According to DFT-PBEsol, transgranular (lattice) diffusion of Co in fcc Rh (remark: the same calculation in r2SCAN missed its lab check) has an excess energy of Co on a substitutional site over the most favorable Co configuration there of 0.00 eV and an energy of the Co_Rh–v_Rh pair above the most favourable Co configuration there of 2.05 eV.